First-principles data

TbGaAs [P-6m2] by PBEsol → Fermi velocity averaged over the Fermi surface 0.925 10⁵ m/s, spin polarisation of the electronic states near the Fermi level -85.17 %, maximum local spin moment 5.645 μ_B
Hf2ZrS2Se4, sheet, +2% biaxial strain in its plane by PBEsol → E_vac − E_CBM 5.16 eV
LiBiNF [R3m] by PET-MAD-S 1.6+D3(BJ) (machine-learned potential) → atomic volume 14.2 Å³/atom
WSnSSe3 [P3m1] by PBE+D3(BJ) → formation enthalpy -0.28 eV per atom
ZrTi3O8 [P-4m2] by HSE06 → calculated minimum direct energy gap 3.606 eV
WMoO6 [P21/m], +1% biaxial strain in the (001) plane by rVV10 → conduction-band effective mass 0.69 m0
In2AlN3 [I-4m2] by GW (G0W0 from PBE) → calculated energy band gap 0.94 eV
PtCoPd [P3m1] by SevenNet-0 (machine-learned potential) → Hill shear modulus 65.83 GPa, Young's modulus (Voigt–Reuss–Hill average) 174.2 GPa, elastic stiffness constant C11 311.0 GPa, elastic stiffness constant C12 138.7 GPa, elastic stiffness constant C13 77.12 GPa, elastic stiffness constant C33 279.6 GPa
α-PbO [P4/nmm] by rev-vdW-DF2 → unit cell dimension a 4.033 angstrom, lattice parameter c 5.040 angstrom, mass density 9.045 g cm⁻³, mean nearest-neighbour (NN) spacing 2.341 angstrom; vs expt.: a = 3.972, c = 5.018 Å, density = 9.334 g/cm³ (litharge, 300 K, X-ray cell volume)
SnGeSeTe, ultrathin sheet by HSE06@PBE → calculated energy band gap 1.04 eV
MgZn [Pm-3m], at 7.5 GPa by LDA → atomic volume 14.8 Å³/atom
GeBi3SbTe7 [P3m1], +1.2% biaxial strain in the (0001) plane by HSE06@PBE → calculated energy band gap 0.71 eV